Compound & Symmetry & System & Method & Result \\
\hline
SrAl2O4 & P21 & Cr on Al's site, site 2a at 0.22 0.32 0.71 & r²SCAN with HSE06 band edges & zero phonon line (hole capture at charge 0) 3.70 eV; relaxation energy (hole capture at charge 0) 1.48 eV; mean phonon energy (hole capture at charge 0) 76 meV; lower bound on the Huang Rhys factor (hole capture at charge 0) 19.3; classical barrier to nonradiative capture (hole capture at charge 0) 0.84 eV; emission peak if radiative (hole capture at charge 0) 2.23 eV \\
GeSSe (Se fraction 0.625) & #62 & configurationally random alloy & r²SCAN+rVV10 & energy of formation -0.23 eV/atom \\
MgCd3Se4 & P-43m & Mg vacancy, in the growth that favours it most & r²SCAN+rVV10 with HSE06 band edges & formation energy with Fermi level in mid gap 1.79 eV \\
rooseveltite (BiAsO$_{4}$) & - & H$_\text{i}$ center & r²SCAN with HSE06 band edges & transition level above valence band (+1/-1) 3.53 eV; transition level below conduction band (+1/-1) 1.29 eV \\